DFT results

orthorhombic Ge1 Si1 Ti1 W1 (space group Pmm2), Mo-for-W substitution, 1-in-8 replacement by DFT (PBEsol) -> substitutional energy -0.45 eV
rhombohedral Al1 In1 O3 (space group R3c), Pb-for-In substitution, 1-in-8 replacement by PW91 (remark: doubtful: it includes the strain energy of another functional's geometry) -> substitutional energy 2.29 eV
cubic Cu1 Mg3 O4 (space group Pm-3m), Ga-for-Cu substitution, 1-in-4 replacement by DFT (PBEsol) -> substitutional energy -2.50 eV
cubic Cu4 O1 Se1 (space group P-43m), Br-for-Se substitution, 1-in-4 replacement by PET-OMAD-S (machine-learned potential) -> substitutional energy 1.27 eV